Simulation summary

At the r²SCAN shifted to the HSE06 gap level, Gd<sub>2</sub>WO<sub>6</sub> [#13] shows a zero-frequency electronic refractive index of 2.13, a high-frequency dielectric constant of 4.53, a refractive index at 589 nm of 2.18, a Δn (long-wavelength limit) of 0.084, a Δn at 589 nm of 0.097 and an Abbe value of 31. At the r²SCAN+rVV10 level, LiBiUS<sub>4</sub> [#74] shows a magnetic moment per atom of 0.00 μB per atom. At the r2SCAN meta-GGA level, La<sub>2</sub>CeCuS<sub>5</sub> [#36] shows a n(Cu 3d) per atom summed over filled states of 9.7, a centroid of the occupied Cu 3d PDOS (E<sub>F</sub> = 0) of -2.55 eV, a n(S 3p) per atom summed over filled states of 4.7 and a centroid of the occupied S 3p PDOS (E<sub>F</sub> = 0) of -3.49 eV. At the r2SCAN meta-GGA level, Pd4AlSn [Pnma] shows an enthalpy of formation of -0.65 eV/atom. At the r²SCAN+rVV10 level, Cs<sub>2</sub>MgCl<sub>4</sub> [#62] shows an effective hole mass parallel to b of 1.2 m0, a hole effective mass along the c axis of 18 m0 and an a-axis hole effective mass of 25 m0. At the r2SCAN meta-GGA level, HoYCu<sub>2</sub>O<sub>4</sub> [#164] shows an enthalpy of formation of -2.61 eV/atom. According to r2SCAN meta-GGA, FePd<sub>4</sub>Cu<sub>3</sub> [#123] (remark: metallic, and in good metals electrons carry most of the heat) has a ratio of bulk to shear moduli (K/G) of 3.38, a P-wave velocity V<sub>P</sub> of 4.85 km/s, a speed of sound (transverse waves) of 2.23 km/s, a mean acoustic wave velocity of 2.52 km/s, a Debye temperature of 316 K and a κ<sub>L</sub>,min of 0.92 W/m·K. According to r2SCAN meta-GGA, AgAu<sub>2</sub>In<sub>2</sub> [#127] has a V/N of 20.7 Å³ per atom.